Formula & Space group & System & Theory & Remark & Result \\
\hline
Ta5Cr & Cmmm & neutral Ta vacancy (site 3 of 3), 24-atom cell, Ta-rich & optPBE-vdW & doubtful: it includes the strain energy of another functional's geometry & defect formation energy 2.44 eV \\
Hf4ZrSe6Te4 & P3m1 & neutral O interstitial, 45-atom cell, from the pure elements & r2SCAN+D3(BJ)-ATM & doubtful: it includes the strain energy of another functional's geometry & defect formation energy -2.22 eV \\
TaPt$_{5}$ & C2/m & (010)-oriented surface, thickness t = 7.8 Å & r²SCAN & - & work function 5.22 eV \\
Ag6Ni2RhAu3 & Cmmm & - & r²SCAN & - & V/N 15.9 Å3/atom \\
Ca$_{2}$PtAuN & P4/mmm & - & SCAN+rVV10 & - & density of states N(E) averaged over approximately E$_{F}$ ± 0.4 eV 0.411 states/eV per atom \\
ordered In$_{0.875}$Al$_{0.125}$ & Fm$\bar{3}$m & neutral In vacancy (V$_{\mathrm{In}}$) (next to 12 In), 32-atom host supercell, Al-rich regime & MACE-MPA-0 (machine-learned potential) & - & defect formation energy 0.24 eV \\
LiSrBi & Pnma & (100)-oriented surface, thickness t = 4.0 Å & r2SCAN+D4 & - & IP 2.74 eV \\
CaMgSn$_{6}$ & P4/mmm & Ta substitutional on Ca (Ta$_{\mathrm{Ca}}$), substituted fraction x = 1/4 & HISS & - & density of states N(E) averaged over approximately E$_{F}$ ± 0.4 eV 0.378 states/eV per atom \\
RuNi$_{4}$Al$_{5}$ & P4/mmm & (110)-oriented surface, thickness t = 6.2 Å & r2SCAN+rVV10 & - & work function 4.86 eV \\
Mg$_{3}$Ag$_{4}$Al & R$\bar{3}$m & neutral Al antisite on the Ag site (Al$_{\mathrm{Ag}}$) (next to 6 Ag, 1 Al and 7 Mg), calculated in a cell of 32 atoms & PBEsol & - & density of states N(E) averaged over approximately E$_{F}$ ± 0.4 eV 0.251 states/eV per atom \\
CsPdO$_{6}$I & P312 & - & MACE-MPA-0 (machine-learned potential) & - & K$_{0}$ 34 GPa \\
Zr$_{2}$Pt$_{4}$S$_{6}$AsSe$_{5}$ & Cm & near pair & r²SCAN & doubtful: it includes the strain energy of another functional's geometry & E(pair) − E(isolated defects) -0.381 eV \\